formula  space group  system  functional  remark  defect formation energy [eV]
calcium yttrium palladium boride (CaYPd₈B₂)  P3̄1m  neutral yttrium-on-palladium antisite (13-fold site), 36-atom supercell, referenced to the pure elements  PET-MAD-S 1.6 (machine-learned potential)  -  0.52
intermetallic Li₄SrBi₂  R3̄m  neutral missing strontium atom, 49-atom supercell, referenced to the pure elements  r2SCAN+rVV10  -  3.82
intermetallic Mg₅Ag₂Zn  Pbam  neutral missing zinc atom, 32-atom supercell, referenced to the pure elements  DFT-LDA  doubtful: it includes the strain energy of another functional's geometry  0.26
intermetallic AgCu₄In  F4̄3m  neutral copper-on-silver antisite, 24-atom supercell, referenced to the pure elements  r2SCAN+D3(BJ)  -  0.35
SnGe3O8  C2/m  neutral O vacancy (site 2 of 3), 36-atom cell, from the pure elements  r2SCAN+D3(BJ)-ATM  -  4.34
Sb6Se4Te5  P-1  neutral Se vacancy (6-fold site), 30-atom cell, from the pure elements  SevenNet-l3i5+D3(BJ) (machine-learned potential)  -  1.69
hafnium niobium carbide (Hf₂NbC₃)  P3̄m1  neutral niobium-on-hafnium antisite, 24-atom supercell, referenced to the pure elements  DFT (PBEsol)  -  0.76
HfSeTe  Cm  neutral missing selenium atom (site 3 of 3), 27-atom supercell, referenced to the pure elements  HSE06+D3(BJ)  doubtful: it includes the strain energy of another functional's geometry  4.47
YRhAu2  I4/mmm  neutral Y-on-Au antisite, 36-atom cell, from the pure elements  r2SCAN meta-GGA  -  -0.17
Mg3Zr  P63/mmc  neutral Mg vacancy, 24-atom cell, Zr-rich  SevenNet-l3i5 (machine-learned potential)  -  1.60
Rh₆BSn₄  P6₃/mmc  neutral missing rhodium atom, 44-atom supercell, referenced to the pure elements  r2SCAN meta-GGA  -  1.40
calcium palladium arsenide (CaPdAs₂)  P2₁/m  neutral missing calcium atom, 32-atom supercell, referenced to the pure elements  r2SCAN+SOC  doubtful: it includes the strain energy of another functional's geometry  3.61
Ba2IrPtGe  P4/nmm  neutral Pt vacancy, 30-atom cell, from the pure elements  DFT (PBEsol)  -  0.73
titanium platinum nickel silicide (Ti₂PtNiSi₂)  R3m  neutral platinum-on-titanium antisite (10-fold site), 24-atom supercell, referenced to the pure elements  PET-OMAD-S (machine-learned potential)  -  2.45
TaNi6Ga  P-6m2  neutral O interstitial, 24-atom cell, from the pure elements  HSE06 hybrid DFT  doubtful: it includes the strain energy of another functional's geometry  -0.32
strontium hafnium cobalt oxide (Sr₄HfCoO₈)  Cmmm  neutral missing strontium atom (site 2 of 2), 28-atom supercell, referenced to the pure elements  r2SCAN meta-GGA  doubtful  8.46
manganese cobalt silicide (MnCo₂Si)  P4/mmm  neutral missing manganese atom, 32-atom supercell, referenced to the pure elements  r2SCAN+rVV10  -  3.19
muriate of potash  -  neutral missing chlorine atom, supercell size: 32 atoms, chemical potential limit: K-rich  r2SCAN meta-GGA  -  0.42
Mg3Cd2HgS6  Cm  neutral Cd vacancy (site 2 of 2), 36-atom cell, from the pure elements  r2SCAN meta-GGA  -  4.72
Rh2ZnSn4  R-3m  neutral Sn interstitial, 28-atom cell, from the pure elements  MACE-MPA-0 (machine-learned potential)  -  0.86
Mg2ZnO3  Ama2  neutral Zn vacancy, 24-atom cell, from the pure elements  r2SCAN meta-GGA  -  6.35
YGe₂TaO₈  I4̄  neutral lithium interstitial defect, 24-atom supercell, referenced to the pure elements  MS2  doubtful: it includes the strain energy of another functional's geometry  0.23
intermetallic Ti₁₂AgIn₃  P4/mmm  neutral missing indium atom (site 1 of 2), 32-atom supercell, referenced to the pure elements  PET-OMAD-S (machine-learned potential)  -  3.10
intermetallic Hf₃Co  Cmcm  neutral missing hafnium atom (15-fold site), supercell size: 24 atoms, chemical potential limit: Co-rich  DFT (PBEsol)  -  2.79